Formula & Space group & Method & Magnetization M [Bohr magnetons per atom] \\
\hline
orthorhombic Li$_3$RhH$_4$ & Cmcm & r2SCAN & 0.00 \\